DFT results

Q: What does r²SCAN give for LaLi2InO4 (space group P-3m1) (remark: doubtful)?
A: The hole conductivity effective mass (directional harmonic mean) is 1.869 m0.

Q: What does GGA-PBEsol give for LiTaTe2 (space group P6_3/mmc)?
A: The hole conductivity effective mass (directional harmonic mean) is 0.898 m0, the polycrystalline shear modulus in the Voigt-Reuss-Hill approximation is 36.91 GPa, the Young's modulus E in the Hill approximation is 91.03 GPa, the C11 is 119.6 GPa and the C12 is 29.16 GPa.

Q: What does r²SCAN give for potassium azide (space group R-3m)?
A: The hole conductivity effective mass (directional harmonic mean) is 2.339 m0.

Q: What does AK13 give for In6GaP4As3 (space group R3m)?
A: The hole conductivity effective mass (directional harmonic mean) is 0.214 m0.

Q: What does r2SCAN+D3(BJ)-ATM give for K3Ta2PO9 (space group P-3m1)?
A: The hole conductivity effective mass (directional harmonic mean) is 1.369 m0.

Q: What does GGA-PBEsol give for KGaF3 (space group P-1) (remark: doubtful)?
A: The hole conductivity effective mass (directional harmonic mean) is 4.239 m0.

Task: estimate the TASK result for Ac4N2Se3 (space group C2/m) (remark: doubtful).
Answer: hole conductivity effective mass (directional harmonic mean) 1.388 m0

Task: estimate the optB88-vdW result for CdAlSbSe (space group R3m).
Answer: hole conductivity effective mass (directional harmonic mean) 0.149 m0, polycrystalline shear modulus in the Voigt-Reuss-Hill approximation 21.52 GPa, Young's modulus E in the Hill approximation 55.94 GPa, C11 78.77 GPa and C12 30.44 GPa

Q: What does TASK give for In5P4As (space group R3m)?
A: The hole conductivity effective mass (directional harmonic mean) is 0.211 m0.

Task: estimate the MS-B86bl result for Mg3STe2 (space group P-3m1).
Answer: hole conductivity effective mass (directional harmonic mean) 0.361 m0

Q: What does r²SCAN give for Mg2Nb2O7 (space group C2/m)?
A: The hole conductivity effective mass (directional harmonic mean) is 1.530 m0.

Q: What does r²SCAN give for Na2Li2BaP2 (space group R-3m) (remark: doubtful)?
A: The hole conductivity effective mass (directional harmonic mean) is 0.537 m0.

Q: What does GGA-PBEsol give for cadmium metaniobate (space group C2/m)?
A: The hole conductivity effective mass (directional harmonic mean) is 1.145 m0, the polycrystalline shear modulus in the Voigt-Reuss-Hill approximation is 45.89 GPa, the Young's modulus E in the Hill approximation is 121.1 GPa, the Poisson's ratio from the Hill-averaged bulk and shear moduli is 0.320 and the longitudinal wave speed c_L in a polycrystal is 5.610 km s⁻¹.

Task: estimate the HSE06 result for CaMgGe (space group P4/nmm) (remark: doubtful).
Answer: hole conductivity effective mass (directional harmonic mean) 0.219 m0

Task: estimate the EV93 result for RbClF (space group I4/mmm) (remark: doubtful).
Answer: hole conductivity effective mass (directional harmonic mean) 4.668 m0

Q: What does r2SCAN+D3(BJ)-ATM give for Ag2InGaBr4I4 (space group P1)?
A: The hole conductivity effective mass (directional harmonic mean) is 1.479 m0.

Task: estimate the r²SCAN result for Na2Mg2AsBi (space group P4mm).
Answer: hole conductivity effective mass (directional harmonic mean) 0.406 m0

Q: What does LDA give for Zr2PtS6 (space group P-3m1)?
A: The hole conductivity effective mass (directional harmonic mean) is 1.055 m0.

Task: estimate the r²SCAN result for Cs3NaAuI2Cl (space group Pm) (remark: doubtful).
Answer: hole conductivity effective mass (directional harmonic mean) 2.485 m0

Q: What does v2-sregTM give for SrTeO4 (space group P2/c)?
A: The hole conductivity effective mass (directional harmonic mean) is 2.504 m0.

Task: estimate the PBEsol+D3(BJ) result for silver tetraiodozincate (space group I-4).
Answer: hole conductivity effective mass (directional harmonic mean) 0.434 m0

Task: estimate the r2SCAN+D3(BJ)-ATM result for Zn2Zr3O8 (space group C2/m).
Answer: hole conductivity effective mass (directional harmonic mean) 1.504 m0

Task: estimate the r²SCAN result for BeGePAs (space group I2_12_12_1).
Answer: hole conductivity effective mass (directional harmonic mean) 0.240 m0

Q: What does GGA-PBEsol give for PbSnS3 (space group C2/m) (remark: doubtful: the gap is so narrow that the bands may be inverted)?
A: The hole conductivity effective mass (directional harmonic mean) is 0.569 m0.

Q: What does GGA-PBEsol give for HgN2 (space group C2/m)?
A: The hole conductivity effective mass (directional harmonic mean) is 0.453 m0.

Q: What does MS1 give for PbCd2Se3 (space group Imm2) (remark: doubtful)?
A: The hole conductivity effective mass (directional harmonic mean) is 1.002 m0.

Q: What does vdW-DF-cx give for Sr6SeSTe4 (space group C2/m)?
A: The hole conductivity effective mass (directional harmonic mean) is 0.383 m0.

Q: What does TASK give for CsAgS (space group P4/nmm) (remark: doubtful)?
A: The hole conductivity effective mass (directional harmonic mean) is 1.049 m0.

Q: What does r2SCAN+D3(BJ) give for InGa3Te3S (space group P3m1)?
A: The hole conductivity effective mass (directional harmonic mean) is 0.261 m0.

Task: estimate the r²SCAN result for Bi3SbS3Te3 (space group Pm) (remark: doubtful).
Answer: hole conductivity effective mass (directional harmonic mean) 0.417 m0

Task: estimate the TASK result for Sc2S2Te (space group Immm).
Answer: hole conductivity effective mass (directional harmonic mean) 0.319 m0

Task: estimate the optB88-vdW result for AgYS2 (space group I4_1/amd).
Answer: hole conductivity effective mass (directional harmonic mean) 0.509 m0